compound & space group & system & functional & remark & maximum site-projected spin moment [μ_B] \\
\hline
rubidium nickel tribromide (RbNiBr$_3$) & P6$_3$/mmc & (10-10) surface plane, 12.5 Å slab & r2SCAN+rVV10 & not the ground state & 1.543 \\
cobalt metal (Co) & P6/mmm & (10-10) surface plane, 11.2 Å slab & hybrid DFT (HSE06) & - & 2.119 \\
FeGe11N12O6 & P1 & - & TASK & - & 3.792 \\
BaGdO$_3$(10-10) & R-3c & 5.3 Å slab & DFT (r2SCAN) & - & 6.711 \\